Calculated properties

* body-centered cubic tungsten: PBE unit-cell edge length a 3.186 angstrom, density ρ 18.88 g/cc, avg. NN distance rNN 2.759 angstrom [lab value: a = 3.165 Å (bcc, 298 K), density 19.3 g/cm³ (cubic)]
* SnSiGe2 [R3m], +0.8% biaxial strain in the (0001) plane: GFN1-xTB (tight binding) atomic volume 25.8 Å³ per atom
* monoclinic TiTaCN [Cm]: PBEsol atomic volume 10.2 Å³ per atom
* wurtzite aluminum antimonide, -2.25% biaxial strain in the (10-10) plane, other dimensions held: HSE06@PBE theoretical Eg (direct) 1.520 eV [lab value: unstrained AlSb (zincblende, F-43m): smallest direct gap 2.22 eV (298 K, electroreflectance)]
* orthorhombic PdPt2Ni [Pmmm], on the lattice of CoPt2Ni: PBEsol electronic density of states near the Fermi level (within about 0.2 eV) 1.639 states/eV per atom, average Fermi velocity 2.717 10⁵ m/s, spin polarisation in the vicinity of the Fermi level -25.02 %, highest spin magnetic moment among all atomic sites 0.628 Bohr magnetons
* trigonal BaMg2P2 [P-3m1]: HSE06@PBE theoretical energy band gap 1.83 eV
* monoclinic Sn2GeSiO8 [C2], -1% biaxial strain in the (001) plane: PBE (remark: doubtful) hole effective mass (harmonic mean over directions) 4.059 m0
* cubic ordered Hf0.5Zr0.5Pt2 [F-43m]: PBE electronic density of states near the Fermi level (within about 0.2 eV) 0.560 states/eV per atom
* tetragonal Ba2GaTaO6 [P4/mmm], +1.2% biaxial strain in the (100) plane: PBE+rVV10L theoretical energy band gap 1.19 eV
* rhombohedral BiSbSe3 [R3m], -1.5% uniaxial strain along [11-20], other dimensions held: PBE+D3(BJ) E_strained − E_unstrained 1.796 meV per atom, uniaxial normal stress (compression negative) -1.405 GPa
* orthorhombic Co3Pd3Ni2 [Pmm2]: EAM (force field) Voigt–Reuss–Hill shear modulus 53.73 GPa, isotropic Young's modulus in the Voigt–Reuss–Hill (VRH) scheme 145.7 GPa, VRH Poisson's ratio 0.356, longitudinal sound velocity vl (polycrystalline) 4.889 km s⁻¹, polycrystalline transverse sound velocity 2.313 km s⁻¹, Debye temperature ΘD from the average sound velocity 332.3 K
* CoB [Cmcm], -1.2% uniaxial strain along [100]: PBE lowest optical phonon frequency at Γ (imaginary shown as negative) 193.5 cm-1
* AgInI2 [I4/mcm], -1% biaxial strain in the (110) plane: PBEsol E_strained − E_unstrained 0.836 meV per atom, average of the two in-plane principal stresses (tension taken as positive) -0.424 GPa
* trigonal Nb2WCN2 [P3m1], -0.8% uniaxial strain along [0001]: PBE electronic density of states near the Fermi level (within about 0.2 eV) 0.202 states/eV per atom, E_strained − E_unstrained 1.713 meV per atom, uniaxial normal stress (compression negative) -5.903 GPa
* orthorhombic ordered Hf0.5Zr0.5As2 [Pmn21], +3% biaxial strain in the (100) plane: PBE electronic density of states near the Fermi level (within about 0.4 eV) 0.180 states/eV per atom
* hexagonal TaMoS4 [P-6m2]: PBE+D3(BJ) unit-cell edge length a 3.227 angstrom, unit-cell edge length c 12.00 angstrom, density ρ 6.218 g/cc, avg. NN distance rNN 2.433 angstrom
* Cs2KInI6 [Fm-3m]: HSE06@PBE theoretical energy band gap 2.14 eV
* rhombohedral Cu2NiTi3S8 [R-3m], +1.6% biaxial strain in the (0001) plane: LDA electronic density of states near the Fermi level (within about 0.4 eV) 0.488 states/eV per atom, highest spin magnetic moment among all atomic sites 0.000 Bohr magnetons
* tetragonal AgInV2O6 [P4/mmm], at 16 GPa: PET-OMat-S (machine-learned potential) atomic volume 10.6 Å³ per atom
* monoclinic RuNi3Ge2Si2 [Pm], -1% biaxial strain in the (001) plane: PBEsol unit-cell edge length a 5.431 angstrom, lattice parameter b 3.072 angstrom, unit-cell edge length c 6.099 angstrom, density ρ 7.809 g/cc, avg. NN distance rNN 2.325 angstrom, shortest bond length from Ge to its first coordination sphere 2.337 angstrom
* monoclinic SnMgSiGeN4 [Cm], +1% biaxial strain in the (001) plane: HSE06@PBE theoretical Eg (direct) 2.717 eV
* Cu3In2AlO6 [C2/m], +3% biaxial strain in the (001) plane, other dimensions held: PBEsol avg. NN distance rNN 1.936 angstrom, shortest bond length from Al to its first coordination sphere 1.920 angstrom, maximum distance from Al to its first-shell neighbors 2.060 angstrom
* tetragonal NbWO5 [I4mm]: r²SCAN (remark: doubtful: it includes the strain energy of another functional's geometry) formation energy from the elements -2.28 eV/atom
* klockmannite CuSe [P63/mmc], -1.2% biaxial strain in the (0001) plane: PBEsol electronic density of states near the Fermi level (within about 0.4 eV) 0.290 states/eV per atom
* WMoS2Se2 [Cm], +3.6% uniaxial strain along [001], other dimensions held: GFN1-xTB (tight binding) (remark: doubtful: it relaxed to a cell whose proportions differ from the given one's by over 8%) hole effective mass (harmonic mean over directions) 0.878 m0, E_strained − E_unstrained 11.04 meV per atom, uniaxial normal stress (compression negative) 5.203 GPa
* tetragonal LiInBr2 [P4/mmm]: AM05 (remark: doubtful: it includes the strain energy of another functional's geometry) formation energy from the elements -1.07 eV/atom
* hexagonal K3Mo2O7I [P63/mmc], on the lattice of K3Mo2O7Br: PBEsol (remark: doubtful) electron effective mass 3.88 m0
* rhombohedral InGaPSb [R3m], +1.5% biaxial strain in the (0001) plane: MACE-MPA-0 (machine-learned potential) (remark: without LO-TO splitting) highest phonon wavenumber at q = 0 (without LO–TO splitting) 314 cm-1
* beta-silicon nitride [P63/m], at 5 GPa: GFN1-xTB (tight binding) hole effective mass (harmonic mean over directions) 1.658 m0
* La2ScAlO6 [R-3]: PBE0 theoretical Eg (direct) 6.907 eV
* M'-dysprosium tantalate, -2% uniaxial strain along [010]: CHGNet 0.3.0 (machine-learned potential) (remark: not the ground state) E_strained − E_unstrained 1.715 meV per atom, uniaxial normal stress (compression negative) -1.975 GPa
* rhombohedral Hf2Nb2CN3 [R-3m]: PET-MAD-S 1.6 (machine-learned potential) B0 239 GPa